DFT results

compound; system; method; remark; log10 of the rate constant of desorption of the gaseous product in s⁻¹ (250 °C)
amorphous Si3N4 with 4.3 NH2 and 4.3 NH per nm²; reaction N-H* + Ru(EtCp)2 → N-Ru(EtCp)* + EtCpH (Ru(EtCp)2 = bis(ethylcyclopentadienyl)ruthenium), 1.16 nm² cell, gas at 10 Pa; transition-state theory on optB88-vdW//r²SCAN+rVV10; "not checked against measurements; its edge-sharing tetrahedra may be unusually reactive; one patch of a glass that a learned potential made; the slab has a lower form"; 12.5